[r2SCAN+rVV10] α-quartz SiO2(10-10) at 7.6 vicinal silanol groups/nm², etch step (*O)2SiF2 + HF(g) + NH3(g) → (*O)SiF3 + *OH + NH3(g) (HF breaking the Si-O back bond, with NH3 as the proton's relay; once the site has reacted with 1 HF), 1.31 nm² cell: highest occupied level of the slab (before the step, relative to vacuum) = -8.29 eV, lowest unoccupied level of the slab (before the step, relative to vacuum) = -2.09 eV, highest occupied level of the slab (after the step, with any gaseous product gone, relative to vacuum) = -8.13 eV, lowest unoccupied level of the slab (after the step, with any gaseous product gone, relative to vacuum) = -1.91 eV